Calculated properties

With PBEsol, we obtain for polar orthorhombic (Pca21) Hf0.5Zr0.5O2 with Mg on 3.12% of the cation sites and Ta on 6.25% of the cation sites (stress-free, one quasi-random Zr15Hf14Ta2MgO64 cell, uniform polarization reversal with the polar and spacer layers swapping roles) (remark: not checked against measurements) an energy difference between the reversed and initial states at fixed dopant positions of -0.8 meV per formula unit and a spontaneous polarization Ps (half the switched charge along c) of 54.2 μC/cm2.

Calculations on the reaction NiCp(NO)* → Ni(NO)* + (Cp)* on Al/Ni-terminated NiAl(110) precovered with 10.7 H per nm² (0.94 nm² cell) with harmonic transition-state theory on r2SCAN+rVV10//rev-vdW-DF2 (remark: the same calculation in rev-vdW-DF2 missed its lab check on clean surfaces' barriers; the barrier may be too high, as the path starts above the reactants' lowest state; the saddle has no imaginary mode on a rigid slab; the layer rearranges into a higher form than its reference, and a lower one may exist; may be too fast, as any rise to the separated fragments isn't counted) yield a log₁₀ of the reaction probability per gas-surface collision at 300 °C, without blocking by the layer of -17.9.

With rev-vdW-DF2, we obtain for breakdown of CCO already adsorbed on rhodium (100) into CO* and adsorbed C (remark: not checked against measurements) a reaction energy at infinite separation of the adsorbed species of -1.09 eV.

Calculations on interstitial H near the interface of SiO2 on relaxed Si0.5Ge0.5(001) (8.6 Å into the Si0.5Ge0.5 from interface 1, bonded to 2 Si at charge +1, bonded to 1 Si at charge -1) with HSE06 (remark: one site in one model) yield a net spin moment of the cell at charge 0 of 1 μ_B, a H–Si bond length, the shortest bond of the H atom, in charge state 0 of 1.637 Å, a q_IAO(H), charge state 0 of -0.11 e and a highest Hirshfeld atomic spin density, on Si, q = 0 of 0.24 μ_B.

Calculations on the reaction CdBr2* → Cd vacancy + CdBr2(g) at a top Cd atom (originally bonded to 7 F) on CdF2(111) (1.50 nm² cell) with ωB97M-V//r2SCAN+rVV10 (remark: not checked against measurements) yield a ΔE_des of the etch product of 4.44 eV.

Calculations on thermal ALD of TiSi2 on Si/Ti-terminated C54-TiSi2(131) (axes a < b < c) from TiCl4, then SiH2Cl2 (doses: 10 Pa for 2 s then 100 Pa for 10 s, with 5 s purges) with a mean-field microkinetic model on optB88-vdW//rev-vdW-DF2 (worse than guessing on published processes) (remark: this model missed its lab check; some by-products' volatility is assumed; saturation is unsure, as dense layers rebuild the surface; no growth of TiSi2; that may be false, as this functional puts deposition too far uphill) yield a net Si GPC at 400 °C of -0.040 atoms/nm² and a net Ti GPC at 400 °C of -0.020 atoms/nm².

Calculations on the band of the symmetric C-H stretch of CH3 bonded to C (one mode per cell) at the reacting site after the step N-Hf(NH2)(NEtMe)2* + NH3 → N-Hf(NH2)2(NEtMe)* + HNEtMe (earlier: Hf(NEtMe)4 binds at N-H and loses NEtMe as HNEtMe, then NH3 replaces the grafted group's NEtMe with NH2, releasing HNEtMe) on β-Si3N4(0001) with surface densities of 6.0 nm⁻² for NH2 and 6.0 nm⁻² for NH (1.5 nm² cell) with PBEsol (remark: not checked against measurements; the product may have lower forms) yield an out-of-plane IR intensity per cell of 0.2 km/mol.

With r2SCAN, we obtain for an O atom (bonded to 3 In; to 3 In and 1 Ga without the defect; 2.35 Å from the defect) at an O vacancy (charge +2; the missing O was bonded to 4 In; nearest metals In at 2.1 Å, In at 2.2 Å, In at 2.4 Å, In at 2.6 Å and In at 3.5 Å) in amorphous oxide of In and Ga in the atomic ratio 3:1 (remark: not checked against measurements; a learned potential made the glass; the structure isn't a minimum in HSE06; without the cell's charged background, about 0.2 eV higher per unit of positive charge; with the core hole its sign may differ) an initial-state ΔBE(O 1s) vs. the O mean in the defect-free film of 0.19 eV and a change in the atom's initial-state O 1s binding energy on introducing the defect of -0.14 eV.